Simulation summary

Within SCAN, ordered Si0.5Ge0.5 in P-4m2 is found to have a volume of 21 Å³/atom.
Within PET-OMAD-S+D3(BJ) (machine-learned potential), Mg3 N3 P1 in P63/mmc (at 6 GPa) is found to have a volume of 12 Å³/atom.
Hg5 Mg1 S3 Te3 in P3m1 was studied in MACE-MPA-0 (machine-learned potential), where its formation energy equals -0.3 eV/atom.
Hf2CS MAX phase in P63/mmc (-2% biaxial strain in the (0001) plane) was studied in DFT (PBEsol), where its volume equals 14 Å³/atom.
Within DFT (PBEsol), Ag1 Al4 Pt2 Ru1 in Pmmm is found to have a density of states within about 0.2 eV of the Fermi level of 0.313 states/eV per atom.
Within DFT (PBEsol), Pb1 S8 Sr1 W2 in I-4 is found to have a volume of 25 Å³/atom.
Within DFT (PBEsol), B1 Cd1 Cl2 Cs1 O3 Zn1 in R3 (at 0.5 GPa) is found to have a volume of 24 Å³/atom.
Within DFT-LDA, Ba1 In2 P2 Sr1 in P-3m1 is found to have a volume of 28 Å³/atom.
Within DFT (PBEsol), La2 N4 Nb1 O2 Ta1 in Pm is found to have a bulk modulus of 176 GPa.
Within DD-RSH-CAM+SOC, monoclinic lanthanum dititanate is found to have a computed smallest direct gap of 5.686 eV. In experiments on La2Ti2O7 (P21), the band gap is 3.8 eV (monoclinic perovskite).
Within HSE06 hybrid DFT, Bi1 Cs1 H1 In1 in P3m1 (+1% biaxial strain in the (0001) plane) is found to have a reflectance at 589 nm of 25.68 %, a refractive index at 589 nm of 2.955, an extinction coefficient at 589 nm of 0.512, a refractive index at 193 nm of 1.248 and an extinction coefficient at 193 nm of 1.658.
Within PBEsol+SOC, Fe2ZnSi in P4/mmm is found to have a net magnetic moment of 0.3 μB/atom.
C1 Ge1 Si4 Sn2 in P1 (Cm order with 33% unlike pairs) was studied in HISS, where its density of states within about 0.4 eV of the Fermi level equals 0.168 states/eV per atom.
Within DFT (PBEsol), F6 In1 Mn1 V1 in P312 (-3.6% uniaxial strain along [11-20], other dimensions held) is found to have a largest spin moment on one atom of 4.098 μB, an energy relative to the unstrained cell of 4.647 meV/atom and a uniaxial stress, positive in tension of -2.530 GPa.
Within DFT (PBEsol), Ba3Mg4Zn2Sb6 in P31m (-2.4% uniaxial strain along [11-20], other dimensions held) is found to have a mean electron effective mass of 0.30 m_e.
Within DFT (PBEsol), Ti2NbMoS8 in Pmm2 (+2% uniaxial strain along [100]) is found to have a density of states within about 0.4 eV of the Fermi level of 0.515 states/eV per atom.
Within HLE16, C4MnNSe5 in C2/c is found to have a computed smallest direct gap of 1.193 eV.
Within RPA@r²SCAN, Nb2GeSe2 in R-3m is found to have a formation energy of -0.6 eV/atom.
Within DFT-LDA, B3 beryllium telluride (+6.75% shear strain between [110] and [001]) is found to have an energy relative to the unstrained cell of 16.18 meV/atom and a shear stress of 3.553 GPa.
Sc6Zn6SnGe2 in C2/m was studied in DFT (PBEsol), where its formation energy equals -0.5 eV/atom.
Co3 Zr1 in Pm-3m was studied in r2SCAN meta-GGA, where its net magnetic moment equals 0.7 μB/atom.
Within TASK, Re1 Ta1 Te4 in Amm2 is found to have a density of states within about 0.4 eV of the Fermi level of 0.600 states/eV per atom.
Au1 La2 Ni2 in Cmmm (-1.6% biaxial strain in the (001) plane) was studied in DFT (PBEsol), where its volume equals 20 Å³/atom.
Within rev-vdW-DF2, Mg2 Rh4 Si3 Sn1 Y2 in P-1 (P-1 order with 42% unlike pairs) (remark: doubtful: it includes the strain energy of another functional's geometry) is found to have an energy relative to the Cm order of -7.662 meV/atom.
As4 Hf3 Rh4 Ti1 in Pm was studied in v2-sregTM (remark: doubtful: the average over energy may be far from the value at the Fermi level itself, and can even change the other way), where its density of states within about 0.4 eV of the Fermi level equals 0.306 states/eV per atom.
Within r2SCAN meta-GGA, SrGeBr6 in Fm-3m is found to have a formation energy of -1.1 eV/atom.
Cd1 Pb2 Se4 Sn1 in R-3m was studied in SevenNet-l3i5 (machine-learned potential), where its shear modulus (Hill average) equals 19.68 GPa, its Young's modulus (Hill average) equals 52.40 GPa, its elastic constant C11 equals 74.44 GPa, its elastic constant C12 equals 38.81 GPa, its elastic constant C13 equals 41.73 GPa and its elastic constant C33 equals 71.91 GPa.
Within PET-OMat-S (machine-learned potential), ZnAuSb in P63mc (+1.5% biaxial strain in the (0001) plane) is found to have a volume of 23 Å³/atom.
Within DFT (PBEsol), Ag1 Cu7 in P-6m2 (-0.75% biaxial strain in the (10-10) plane) is found to have a density of states within about 0.2 eV of the Fermi level of 0.342 states/eV per atom, an energy relative to the unstrained cell of 0.769 meV/atom and a mean in-plane stress, positive in tension of -1.412 GPa.
Within r²SCAN+rVV10, HfVSe2Te2 in Cm is found to have a net magnetic moment of 0.2 μB/atom.
Within DFT (PBEsol), B1 Ga1 Mg1 S1 Se2 Te1 in P1 is found to have a formation energy of -0.5 eV/atom.
Within DFT (PBEsol), Ce1 F1 Te1 in P63/mmc is found to have a density of 7.161 g/cm³, a mean distance to the nearest neighbour of 2.692 Å, a lattice constant a of 4.164 Å, a lattice constant c of 8.854 Å and a mean distance from the Te site to its 12 nearest neighbours of 3.268 Å.